First-principles data

A slab model of the (100) surface of CaIrP (calcium iridium phosphide) (thickness ≈ 8 Å, indices referred to the ordered cell) was studied in HISS, where its work function equals 3.36 eV.
Within r2SCAN+SOC, the ordered Mg2IrGe0.5Si0.5 (11-20) surface (space group P-6m2, hexagonal) (thickness t = 10.5 Å) is found to have a work function of 4.29 eV.